Simulation summary

PBE0-D3(BJ)//ωB97X-D3(BJ) run on the gas-phase dissociative electron attachment e⁻ + Mo(vtms)(CO)5 → Mo(vtms)(CO)4⁻ + CO, vtms: vinyltrimethylsilane (remark: not checked against measurements) finished: 0 K thermochemical limit for the reaction = -0.30 eV
transition-state theory on HSE06-D3(BJ)//r2SCAN+rVV10 run on pristine tetragonal SrTiO3(001) with TiO2 termination, etch step CCl4(g) → CCl3 (on 2 Ti) + Cl (on 1 Ti), where the CCl3 is held only through its Cl, with no bond from its C to the surface (CCl4 breaking its C-Cl bond), surface unit cell of 1.21 nm² (remark: not checked against measurements; a spin crossing wasn't calculated; its electronic state is in doubt; the saddle may be that of another motion) finished: log10 of the pseudo-first-order rate constant in s⁻¹ per free site, from the gas at 1 Torr and 250 °C = -6.6, log10 of the pseudo-first-order rate constant in s⁻¹ per free site, from the gas at 1 Torr and 600 °C = -2.6, log10 of the unimolecular rate constant in s⁻¹ at 25 °C, adsorbed state to transition state = -15.6, log10 of the unimolecular rate constant in s⁻¹ at 250 °C, adsorbed state to transition state = -2.9, log10 of the unimolecular rate constant in s⁻¹ at 600 °C, adsorbed state to transition state = 3.9
LAK on r2SCAN geometries run on amorphous In-Ga-Zn oxide (In:Ga:Zn = 2:1:3), O atom (bonded to 1 In and 3 Zn; 3.55 Å from the defect) at an O vacancy (charge +2; the missing O was bonded to 1 In, 1 Ga and 2 Zn; nearest metals Zn at 2.1 Å, Zn at 2.3 Å, In at 2.4 Å, Ga at 2.4 Å and Zn at 3.3 Å) (remark: such values missed their lab check; a learned potential made the glass) finished: C_Q (e²qQ/h) of ¹⁷O = -3.06 MHz
r2SCAN+rVV10 run on GaMe3 adsorbed on fluorinated monoclinic ZrO2(001), with 7.5 bridging F per nm², coverage 0.93 per nm², intact finished: Bader charge on the adsorbate (net, positive for electron loss) = 0.07 e, vacuum-level change caused by the adsorbate = -0.01 eV
DFT-r2SCAN run on cubic aluminium arsenide (space group F-43m, no. 216), S substituting for As at the Al core of a 90° Shockley partial, Burgers vector 1/6⟨112⟩, line along ⟨110⟩, glide plane (111), core structure: glide set, with the double-period reconstruction, one defect per 16.1 Å of line finished: distance between S and its closest neighboring atom at the core, charge +1 = 2.40 angstrom, Löwdin charge on S at the dislocation core in charge state +1 = -0.23 e, distance of the lowest-energy site from the dislocation core centre, charge state +1 = 4.7 angstrom, excess Voronoi cell volume in the defect-free core at its preferred segregation site (charge state +1) = -2.7 %
rev-vdW-DF2 on r2SCAN+rVV10 geometries run on single Br atom on suspended graphene containing a hexavacancy (one C6 ring removed) (remark: barely checked against measurements; a lower site may be missing) finished: adsorption energy at the most favorable site (isolated-atom reference, positive if exothermic) = 4.77 eV, E(adsorbed) − E(sheet) − ½E(Br2), deepest site = -3.53 eV, deepest-site energy referenced to an adatom on the defect-free sheet = -3.91 eV
ωB97M-V/SMD//B3LYP-D4 run on the aqueous cleavage of the Hf-O bond of Hf(OH)3-OHf(OH)3 (a cluster model of HfO2) by HF, 1 further explicit water, etchant at 1 mol/L, a path on which the metal first binds the new group (remark: this method missed its lab check; includes the metal's uptake of water; the metal may hold too few waters; forms with a further bridge, which can be much lower, were left out) finished: product-complex free energy at 25 °C, referenced to the free reactants = -37.2 kJ/mol
BEEF-vdW on rev-vdW-DF2 geometries run on Ni(111) (clean surface), ordered monolayer of the phosphonic acid C18H39O3P (R-PO(OH)2 → RPO3H* + ½ H2, R = octadecyl), areal density 3.85 nm⁻², 1-molecule supercell (remark: this kind of calculation missed its lab check; such changes were mostly too negative) finished: work function difference (coated minus uncoated) = -0.98 eV